Calculated properties

crystal	functional	remark	result
I-42d CuInSe2(101) on I-42d ZnSnAs2(101), fit 2	r²SCAN+rVV10	this method missed its lab check	valence offset (film less substrate) -0.06 eV; conduction offset (film less substrate) -0.32 eV
P-3m1 SiTe2(0001) on P63/mmc Ti2GaC(0001)	r²SCAN+rVV10	-	work of separation 3.27 J/m²; shortest distance across 2.57 Å; contact potential -0.09 eV